At the PBEsol level, BaSrHf₂O₆ (#123) (+2% biaxial strain in (100), no Poisson relaxation) (remark: doubtful) shows a hole conductivity effective mass (directional harmonic mean) of 1.224 mₑ.
According to r2SCAN+rVV10, RuO4 (C2/c) (remark: doubtful) has a hole conductivity effective mass (directional harmonic mean) of 2.370 mₑ.
According to PBE+D3(BJ), RbKH₄N₂ (#6) (+0.75% [100] uniaxial strain) (remark: doubtful) has a hole conductivity effective mass (directional harmonic mean) of 1.541 mₑ.
At the r2SCAN level, β-quartz silicon(IV) oxide (remark: doubtful) shows a hole conductivity effective mass (directional harmonic mean) of 2.768 mₑ.
At the mBJ level, Sr2PbSnO6 (Fm-3m) (on the lattice of Sr2TiSnO6) (remark: doubtful) shows a hole conductivity effective mass (directional harmonic mean) of 0.589 mₑ.
At the GFN1-xTB (tight binding) level, CSi₉ (#82) shows a hole conductivity effective mass (directional harmonic mean) of 0.544 mₑ, a Voigt–Reuss–Hill shear modulus of 54.56 GPa, an E_VRH of 139.4 GPa, a c11 of 165.4 GPa and a c12 of 66.95 GPa.
At the PBEsol level, BaHfSi₃O₉ (#188) (+1.6% biaxial strain in (0001), no Poisson relaxation) (remark: doubtful) shows a hole conductivity effective mass (directional harmonic mean) of 2.890 mₑ.
According to LDA, Mo3WS8 (Imm2) (+0.5% biaxial strain in the (010) plane) has a hole conductivity effective mass (directional harmonic mean) of 0.627 mₑ, a strain energy per atom of 0.817 meV per atom and a half-trace of the in-plane stress tensor (compression negative) of 1.524 GPa.